Relaxed structures from a DFT study of a free-standing 1.32 nm thick (100) film of TaN (Fm-3m); 6 atomic layers

They can include metastable forms, forms that only their symmetry keeps from distorting, and reference structures, such as a clean host or a free molecule. Many lattices were held, and may come from another functional.

A film (6 N and 6 Ta atoms), relaxed in PBEsol:
12
Lattice="3.111 0 0 0 3.111 0 0 0 26" pbc="T T F"
N 3.051 3.049 7.273
Ta 1.49 1.488 7.641
Ta 0.012 0.01 9.581
N 1.574 1.572 9.758
N 3.009 3.008 11.763
Ta 1.453 1.453 11.996
Ta 0.104 0.102 13.961
N 1.66 1.657 14.194
N 3.095 3.095 16.199
Ta 1.546 1.545 16.375
Ta 0.067 0.066 18.315
N 1.616 1.615 18.683

A film (6 N and 6 Ta atoms), relaxed in PBEsol:
12
Lattice="3.111 0 0 0 3.111 0 0 0 26" pbc="T T F"
N 0 0 7.261
Ta 1.556 1.556 7.637
Ta 0 0 9.565
N 1.556 1.556 9.762
N 0 0 11.757
Ta 1.556 1.556 12.023
Ta 0 0 13.977
N 1.556 1.556 14.243
N 0 0 16.238
Ta 1.556 1.556 16.435
Ta 0 0 18.363
N 1.556 1.556 18.739

A film (6 N and 6 Ta atoms), relaxed in r2SCAN:
12
Lattice="3.111 0 0 0 3.111 0 0 0 26" pbc="T T F"
N 2.976 2.975 7.16
Ta 1.412 1.41 7.557
Ta 3.056 3.054 9.484
N 1.506 1.504 9.721
N 2.992 2.991 11.697
Ta 1.429 1.428 12.01
Ta 0.128 0.127 13.946
N 1.676 1.675 14.259
N 0.053 0.051 16.236
Ta 1.613 1.612 16.473
Ta 0.145 0.143 18.4
N 1.691 1.69 18.797
